| formula | symmetry | functional | mass density [g/cm3] | energy relative to competing phases [meV/atom] | cohesive energy (E_coh) [eV/atom] | DOS at the Fermi level [per eV per atom] |
|---|---|---|---|---|---|---|
| La4AuTe3 | Cmmm | DFT-r2SCAN | 7.04 | 15 | 4.83 | 0.70 |